First-principles data

optB86b-vdW predicts that GeCTe4 (Cc, #9) has a hole mass (harmonic mean over directions) of 0.321 m_e.